{"formula": "Ca1 La2 O6 Ru1", "sg": "P21/c", "case": "Ag_Ca defect, 1 of 4 replaced", "xc": "DFT (LDA)", "total magnetic moment per cell [μB]": 9, "largest single-site spin moment (m_max) [μB]": 1.567}
{"formula": "YInAlN3", "sg": "P21", "case": "Ca substituting for Y, 1 in 6", "xc": "TASK", "total magnetic moment per cell [μB]": 1, "largest single-site spin moment (m_max) [μB]": 0.324}
{"formula": "As2 Cd2 Ra1", "sg": "P-3m1", "case": "Si_As defect, 16.7% Si doping", "xc": "DFT-PBEsol", "remark": "doubtful", "total magnetic moment per cell [μB]": 0.124, "largest single-site spin moment (m_max) [μB]": 0.018}
{"formula": "CuBC4N4", "sg": "P-43m", "case": "Pt substituting for Cu, 1 in 4", "xc": "PBEsol+SOC", "total magnetic moment per cell [μB]": 0.987, "largest single-site spin moment (m_max) [μB]": 0.650, "maximum magnitude of the site-projected orbital moment [μB]": 0.253}